## Cd3 S1 Se5 Zn3 in P3m1, no. 156
HSE06 results
computed widest gap near the Fermi level: 1.671 eV
computed gap between filled and empty levels: 1.671 eV